Simulation summary

Task: estimate the rev-vdW-DF2 result for CHOH on F-precovered Ir(211) (12.8 F/nm²) (surface cell area 1.09 nm²).
Answer: shortest interfacial C–Ir bond, adsorbate C to surface Ir 1.95 angstrom, r(C–H) within the adsorbate 1.11 angstrom, r(C–O) within the adsorbate 1.26 angstrom and r(O–H) within the adsorbate 1.03 angstrom